Computed values

compound; symmetry; case; method; result
Cd2 P3 Sb1 Sn2; #5; +3% isotropic strain within the (010) plane; DFT (r2SCAN); "d_max from Cd to its first coordination shell 2.818 Å; lattice strain Δd/d_0 of the (010) planes -3.433 %"
Li2CdGeSe2Te2; Fmm2; +1% biaxial strain in the (010) plane; hybrid DFT (HSE06); "d_max from Cd to its first coordination shell 2.823 Å; lattice strain Δd/d_0 of the (010) planes -0.557 %"
Cd2 Hg2 Se5 Zn1; #8; +1.5% isotropic strain within the (001) plane; DFT (r2SCAN); "d_max from Cd to its first coordination shell 2.680 Å; lattice strain Δd/d_0 of the (001) planes -1.852 %"
Cd1 P1 Sb1; #5; +0.5% [100] uniaxial strain; hybrid DFT (HSE06); "d_max from Cd to its first coordination shell 2.949 Å; mean strain normal to the load axis -0.157 %"